crystal; system; functional; remark; core-level C 1s binding energy (from the vacuum level of the adsorbate-free surface, calibrated to one measured line) [eV]
clean amorphous Al2O3 surface; "C atom (bonded to 3 H and Si; one of 3 alike) of intact adsorbed SiMe3Cl, surface coverage 0.90 nm⁻²"; r²SCAN ΔSCF on r²SCAN+rVV10 geometries; "its lab check passed, but had no case like this; one small patch, and a learned potential made the glass; at best metastable, as a reacted form is lower"; 290.34